DFT results

formula & symmetry & method & result \\
\hline
hexagonal ZrCuSn & P$\bar{6}$m2 & TM & near-Fermi-level density of states (DOS, window half-width ≈ 0.4 eV) 0.415 states/eV per atom \\
tetragonal Ti$_2$Rh$_2$SbAs & P$\bar{4}$m2 & PBEsol & enthalpy of formation -0.86 eV atom⁻¹ \\